With PBEsol, we obtain for a (001) film of NiBiSe (about 9 Å thick) a work function φ of 4.28 eV.
With optB88-vdW, we obtain for the BaPtZn (11-20) surface [#194] (4.4 Å thick film) (remark: doubtful) a work function φ of 1.62 eV.
Calculations on the RhSnTe (0 1 0) surface [#14] (9.9 Å thick film) with PBEsol yield a work function φ of 4.68 eV.
With BLYP, we obtain for the BaNiCu$_{2}$ (11-20) surface [#166] (4.2 Å thick film) a work function φ of 2.45 eV.
Calculations on the (110) surface of IrCo2Ni2Al5 [P4mm] (6.1 Å film) with PBEsol yield a work function φ of 4.93 eV.
Calculations on the SrZn$_{2}$Sn$_{2}$ (1 0 0) surface [#11] (18.7 Å thick film) with rev-vdW-DF2 yield a work function φ of 3.78 eV.
Calculations on the La$_{2}$RhAs$_{2}$ (11-20) surface [#194] (6.4 Å thick film) with HSE06 yield a work function φ of 3.56 eV.
Calculations on the YNiAl$_{4}$Ge$_{2}$ (11-20) surface [#166] (6.1 Å thick film) with r2SCAN yield a work function φ of 4.27 eV.
With r2SCAN+rVV10, we obtain for the (100) surface of Ni4Cu3Zn [I4/mmm] (7.9 Å film) (remark: doubtful: the cells may be in different spin or electronic states, so their differences needn't come from the stated change) a work function φ of 5.02 eV.
Calculations on the Sc$_{6}$C$_{2}$Bi$_{3}$ (1 0 1) surface [#139] (13.0 Å thick film) with BEEF-vdW yield a work function φ of 3.50 eV.
With HSE06, we obtain for the VMo$_{2}$ (1 1 0) surface [#63] (12.0 Å thick film) a work function φ of 3.69 eV.
With MS2, we obtain for the TaPtAl (1 1 0) surface [#216] (19.1 Å thick film) a work function φ of 4.36 eV.
Calculations on a (100) film of ZrPd$_{2}$Al$_{5}$ (~10 Å thick, indexed on the ordered crystal's axes, outermost Al replaced by Cd) with HISS yield a work function φ of 4.37 eV.
Calculations on a (100) film of NbPt3 (about 9 Å thick, with Au for the outermost Pt) with WC yield a work function φ of 4.96 eV.
Calculations on the Ti$_{4}$Mo (1 0 0) surface [#11] (8.9 Å thick film) with vdW-DF-cx yield a work function φ of 3.23 eV.
With r2SCAN, we obtain for a (10-10) film of MgLaPd$_{2}$Ge$_{2}$ (~8 Å thick, indexed on the ordered crystal's axes, outermost Pd replaced by Ni) a work function φ of 3.65 eV.
With PBEsol, we obtain for the (001) surface of Ti2ZnO [Cmcm] (6.2 Å film) a work function φ of 3.59 eV.
With PBEsol, we obtain for the (001) surface of Fe8Sn [I4/mmm] (3.6 Å film) a work function φ of 4.68 eV.
With PBEsol, we obtain for a (001) film of ScTiIr (~8 Å thick, indexed on the ordered crystal's axes, outermost Sc replaced by Zr) a work function φ of 3.45 eV.
Calculations on the Sc$_{2}$TiMnSi$_{2}$ (0 0 1) surface [#115] (14.1 Å thick film) with MS0 (remark: doubtful) yield a work function φ of 2.76 eV.
With AM05, we obtain for the Y$_{3}$Ge$_{2}$ (1 0 1) surface [#127] (3.7 Å thick film) a work function φ of 2.39 eV.
Calculations on the AuAg$_{3}$In$_{8}$ (1 1 1) surface [#221] (3.8 Å thick film) with optB88-vdW yield a work function φ of 4.36 eV.
Calculations on the (101) surface of CaRuB [P4/nmm] (10.6 Å film) with r2SCAN yield a work function φ of 3.89 eV.
Calculations on a (001) film of Hf$_{2}$Pd$_{2}$Au (~10 Å thick, indexed on the ordered crystal's axes, outermost Au replaced by Ni) with r2SCAN yield a work function φ of 4.17 eV.